Calculated properties

r2SCAN run on P at the Σ5 symmetric tilt grain boundary with [001] tilt axis and (210) GB plane in bcc W, W-site substitution at the site of greatest compression, GB area per solute 0.90 nm² (remark: this method missed its lab check; may depend strongly on the coverage) finished: segregation energy from substitutional solution in bulk tungsten (negative when the solute is bound) = -1.27 eV